Computed values

Calculations on Sn8PtPd5 (No. 10) (strained +2.4% in shear between [001] and [010]) with PBEsol yield a computed band gap of 0.00 eV.
With MGGAC, we obtain for Na2SiN2 (No. 12) a computed band gap of 0.85 eV.
Calculations on As3N5 (No. 15) with HSE06 yield a computed band gap of 3.44 eV.
Calculations on CdZnSnO4 (P2/m) with WC yield a computed band gap of 0.74 eV.
Calculations on CdPtPd2 (P4/mmm) with MS-PBEl yield a computed band gap of 0.00 eV.
Calculations on Cs3K3Bi2 (P3m1) with HSE06 yield a computed band gap of 0.42 eV.
With HSE03, we obtain for Mn7Pd3 (No. 12) a computed band gap of 0.00 eV.
With vdW-DF2, we obtain for B3Al5As3Sb5 (No. 160) a computed band gap of 0.00 eV.
With HSE06, we obtain for magnesium boron nitride (Mg3BN3) (No. 123) (biaxially strained by -2% in the (001) plane) a computed band gap of 1.55 eV.
With HSE06, we obtain for Mg6GeO8 (No. 225) (biaxially strained by +0.8% in the (001) plane) a computed band gap of 6.14 eV.
With rev-vdW-DF2, we obtain for PbZr4SiN2 (No. 10) a computed band gap of 0.00 eV.
Measurements on YbAs (Fm-3m) find a band gap of 0 eV (a metal, no gap). Calculations on YbAs (Fm-3m) with SCAN+rVV10 (remark: 4f levels left out) yield a computed band gap of 0.00 eV.